First-principles data

We ran r2SCAN meta-GGA on ordered Rb₀.₅Na₀.₅DyO₂ (space group R3̄m) and found that its G-modulus is 55 GPa and its modulus of elasticity in tension is 138 GPa.

When Cu₂Mg₅Zn₁₀Te₁₆ (space group I4̄2m) is calculated with r2SCAN meta-GGA, the G-modulus is 20 GPa and the modulus of elasticity in tension is 53 GPa.

We ran r2SCAN meta-GGA on CoSc₅S₄ (space group I4/m) and found that its G-modulus is 60 GPa and its modulus of elasticity in tension is 146 GPa.

We ran r2SCAN meta-GGA on Na2WO4 (space group Fddd) and found that its G-modulus is 13 GPa and its modulus of elasticity in tension is 35 GPa.

When Li₃Zr₁₂O₈N₈ (space group P2/m) is calculated with r2SCAN meta-GGA, the G-modulus is 80 GPa and the modulus of elasticity in tension is 200 GPa.

We ran DFT (PBEsol) on Cs₃Nb₈O₁₂ (space group I4mm) and found that its G-modulus is 52 GPa and its modulus of elasticity in tension is 131 GPa.

When SrPbS₂ (space group P4/mmm) is calculated with r2SCAN+rVV10, the G-modulus is 32 GPa and the modulus of elasticity in tension is 81 GPa.

We ran r2SCAN meta-GGA on Cr₂WO₆ (space group P3̄1m) and found that its G-modulus is 147 GPa and its modulus of elasticity in tension is 371 GPa.

When Mg₃HfBe₂B₂₆ (space group P1) is calculated with r2SCAN+rVV10, the G-modulus is 166 GPa and the modulus of elasticity in tension is 379 GPa.

We ran r2SCAN meta-GGA on Nb2AuC (space group P63/mmc) and found that its G-modulus is 79 GPa and its modulus of elasticity in tension is 210 GPa.

When NaNi₂Al₂Ge₂SbO₁₂ (space group R3) is calculated with r2SCAN+U, the G-modulus is 112 GPa and the modulus of elasticity in tension is 285 GPa.

When Ni₁₃OsO₁₄ (space group R3̄) is calculated with r2SCAN+U, the G-modulus is 83 GPa and the modulus of elasticity in tension is 221 GPa.

When ZnInGaSnN₄ (space group P4̄2₁m) is calculated with r2SCAN meta-GGA, the G-modulus is 72 GPa and the modulus of elasticity in tension is 188 GPa.

When ordered W₀.₇₅Mo₀.₂₅ (space group Fm3̄m) is calculated with r2SCAN meta-GGA, the G-modulus is 153 GPa and the modulus of elasticity in tension is 395 GPa.

When CuMgSi2O6 (space group P21/c) is calculated with r2SCAN meta-GGA, the G-modulus is 64 GPa and the modulus of elasticity in tension is 160 GPa.

When TlPb₃Te₄ (space group Pm3̄m) is calculated with r2SCAN meta-GGA, the G-modulus is 17 GPa and the modulus of elasticity in tension is 45 GPa.

When CaGdLuO₄ (space group Pnma) is calculated with r2SCAN meta-GGA, the G-modulus is 71 GPa and the modulus of elasticity in tension is 182 GPa.

When Ba₂Nb₇O₈F₂ (space group I4/mmm) is calculated with r2SCAN meta-GGA, the G-modulus is 74 GPa and the modulus of elasticity in tension is 190 GPa.

We ran r2SCAN+rVV10 on TaW17TcS35 (space group Cm) and found that its G-modulus is 40 GPa and its modulus of elasticity in tension is 99 GPa.

We ran r2SCAN meta-GGA on NiPdSi₂ (space group P2₁/m) and found that its G-modulus is 74 GPa and its modulus of elasticity in tension is 193 GPa.

When ZnInAsTe (space group Cc) is calculated with r2SCAN+rVV10, the G-modulus is 26 GPa and the modulus of elasticity in tension is 67 GPa.

When Ti₃NbAl₂ (space group P3̄m1) is calculated with r2SCAN meta-GGA, the G-modulus is 68 GPa and the modulus of elasticity in tension is 175 GPa.

When β-MnS (space group F-43m) is calculated with r2SCAN+rVV10, the G-modulus is 17 GPa and the modulus of elasticity in tension is 47 GPa.

When Sr₃Sc₂O₅Te (space group P4/mmm) is calculated with r2SCAN meta-GGA, the G-modulus is 49 GPa and the modulus of elasticity in tension is 125 GPa.

When Sr₃₂RhSn₁₆ (space group Im3̄m) is calculated with r2SCAN meta-GGA, the G-modulus is 18 GPa and the modulus of elasticity in tension is 44 GPa.

We ran DFT (PBEsol) on Sc6Mg2B8F (space group P3m1) and found that its G-modulus is 75 GPa and its modulus of elasticity in tension is 184 GPa.

When InSe (space group R3̄m) is calculated with r2SCAN+rVV10, the G-modulus is 15 GPa and the modulus of elasticity in tension is 38 GPa.

We ran r2SCAN+rVV10 on YThAsO₂ (space group C2/m) and found that its G-modulus is 72 GPa and its modulus of elasticity in tension is 183 GPa.

We ran r2SCAN+rVV10 on BaIr₂B₂ (space group I4/mmm) and found that its G-modulus is 70 GPa and its modulus of elasticity in tension is 173 GPa.

We ran r2SCAN meta-GGA on TlF2 (space group P63mc) and found that its G-modulus is 12 GPa and its modulus of elasticity in tension is 34 GPa.

We ran r2SCAN+U on La15Cu16PdO48 (space group Cm) and found that its G-modulus is 74 GPa and its modulus of elasticity in tension is 192 GPa.

We ran r2SCAN+U on MnSiAs2O6 (space group P-1) and found that its G-modulus is 14 GPa and its modulus of elasticity in tension is 35 GPa.